r2SCAN gives silicon solute at the Σ11[1-10](113) symmetrical tilt grain boundary in face-centered cubic iridium (A = 0.86 nm² per solute) (remark: only its sign was checked against measurements) a change in ideal work of separation per segregant atom, Rice-Wang thermodynamic model, segregant at its most favourable site on either fracture surface (negative if embrittling) of -1.35 eV and a work of separation with solute minus that without, per area (solute at the most stable site of either fracture surface) of -0.25 J/m^2.

r2SCAN gives W at the Σ5 (310)/[001] symmetric tilt GB in body-centred cubic Mo (A = 0.78 nm² per solute) (remark: only its sign was checked against measurements) a change in ideal work of separation per segregant atom, Rice-Wang thermodynamic model, segregant at its most favourable site on either fracture surface (negative if embrittling) of -0.02 eV and a work of separation with solute minus that without, per area (solute at the most stable site of either fracture surface) of 0.00 J/m^2.

r2SCAN gives Al at the Σ13 (510)[001] symmetric tilt grain boundary in fcc Cu (A = 0.98 nm² per solute) (remark: only its sign was checked against measurements) a change in ideal work of separation per segregant atom, Rice-Wang thermodynamic model, segregant at its most favourable site on either fracture surface (negative if embrittling) of 0.10 eV and a work of separation with solute minus that without, per area (solute at the most stable site of either fracture surface) of 0.02 J/m^2.

RPBE gives Co at the (11-22)[1-100] symmetric tilt grain boundary of hcp Ru (A = 0.95 nm² per solute) (remark: only its sign in r2SCAN was checked against measurements) a change in ideal work of separation per segregant atom, Rice-Wang thermodynamic model, segregant at its most favourable site on either fracture surface (negative if embrittling) of -0.32 eV.

PBEsol gives Ag replacing Si at the (011) twin boundary in C54-phase TiSi2 (one solute per 1.13 nm² of boundary, lattice parameters ordered a < b < c) (remark: not checked against measurements; the fracture surfaces are metastable) a change in ideal work of separation per segregant atom, Rice-Wang thermodynamic model, segregant at its most favourable site on either fracture surface (negative if embrittling) of -1.78 eV.

RPBE predicts that Rh (fcc) sigma-3 (112)[1-10] symmetric tilt grain boundary containing Sn (A = 0.71 nm² per solute) (remark: only its sign in r2SCAN was checked against measurements) has a solute-induced change in the work of separation per solute atom in the Rice-Wang model, solute staying where cleavage leaves it (negative = embrittling) of -0.50 eV.

PBEsol predicts that Cl in place of Ni at the Σ = 5 (310) symmetric tilt grain boundary (tilt axis [001]) in fluorite NiSi2 (A = 0.92 nm² per solute) (remark: not checked against measurements; a lower, rearranged form isn't counted; the fracture surfaces are metastable; the cut leaves faces that lie above the crystal's plain ones) has a change in ideal work of separation per segregant atom, Rice-Wang thermodynamic model, segregant at its most favourable site on either fracture surface (negative if embrittling) of -3.30 eV.

PBEsol gives interstitial C at the metastable form of the coincidence interface of C54 TiSi2(001) with N-terminated TiN(111) (solute density one per 1.38 nm², 7:19 coincidence cell, 4.2° rotation, TiN strained by -3.1% and -3.6%, cell setting with a shortest and c longest) (remark: the same calculation in r2SCAN missed its lab check; an idealized interface, with no sites tried inside the TiN; the clean interface may be only metastable; the fracture surfaces are metastable; the conductor would break within itself first) a Rice-Wang change in work of separation per solute atom, solute on the TiN fracture surface (negative if embrittling) of -1.12 eV.

PBEsol predicts that S replacing Sc at the Σ3 (112) symmetric tilt boundary about [1-10] in Cu3Au-type Al3Sc (A = 1.64 nm² per solute) (remark: not checked against measurements; the cut leaves faces that lie above the crystal's plain ones) has a change in ideal work of separation per segregant atom, Rice-Wang thermodynamic model, segregant at its most favourable site on either fracture surface (negative if embrittling) of -1.59 eV.

RPBE predicts that interstitial B at the Σ3 (112)[1-10] symmetric tilt grain boundary in fluorite CoSi2 (A = 1.04 nm² per solute) (remark: not checked against measurements; the fracture surfaces are metastable) has a change in ideal work of separation per segregant atom, Rice-Wang thermodynamic model, segregant at its most favourable site on either fracture surface (negative if embrittling) of -0.36 eV.

RPBE predicts that Al-substituting Cl at the [001] symmetric tilt Σ5 (310) grain boundary in CsCl-type NiAl (A = 0.78 nm² per solute) (remark: not checked against measurements; a lower, rearranged form isn't counted) has a solute-induced change in the work of separation per solute atom in the Rice-Wang model, solute staying where cleavage leaves it (negative = embrittling) of -2.88 eV.

PBEsol predicts that the Cu(111)/Si-terminated 3C-SiC(111) coincidence interface containing H (Γ = 1/0.72 atoms/nm², 13:9 interface supercell, twisted by 13.9°, SiC lattice strained -1.4% and -1.4%) (remark: the same calculation in r2SCAN missed its lab check; an idealized interface, with no sites tried inside the SiC; the conductor would break within itself first) has an effect of solute on work of separation, per solute atom, Rice-Wang (positive = cohesion-enhancing, negative = embrittling), Cu-side fracture surface carrying the solute of -0.55 eV.

RPBE gives Si-site C at the commensurate B20 CoSi(001)/TiN(111) heterointerface, N-terminated on the TiN side (Γ = 1/1.15 atoms/nm², 6:15 interface supercell, twisted by 0°, TiN lattice strained 1.5% and -2.4%) (remark: the same calculation in r2SCAN missed its lab check; an idealized interface, with no sites tried inside the TiN; the host has moments that may be an artifact; the interface was relaxed in a higher electronic state) a Rice-Wang change in work of separation per solute atom, solute on the TiN fracture surface (negative if embrittling) of 1.41 eV.

RPBE predicts that Cl substituting for Ti at the coincidence interface of C54 TiSi2(001) with bcc Ta(110) (1.18 nm² of interface per impurity atom, 6:15 surface cell coincidence, in-plane misorientation 10.7°, Ta slab strained by 1.6% and 0.2%, a axis shortest and c axis longest) (remark: the same calculation in r2SCAN missed its lab check; an idealized interface, with no sites tried inside the Ta; the conductor would break within itself first) has a Rice-Wang change in work of separation per solute atom, solute on the TiSi2 fracture surface (negative if embrittling) of -2.60 eV.

RPBE predicts that Al at the coincidence interface of Ir(111) with Ta-terminated WC-type TaN(0001) (one solute atom per 1.02 nm², matched at 16:13 surface cells, rotated by 13.9°, TaN strained by 2.7% and 2.7%) (remark: the same calculation in r2SCAN missed its lab check; an idealized interface, with no sites tried inside the TaN; the conductor would break within itself first) has an effect of solute on work of separation, per solute atom, Rice-Wang (positive = cohesion-enhancing, negative = embrittling), Ir-side fracture surface carrying the solute of -0.34 eV.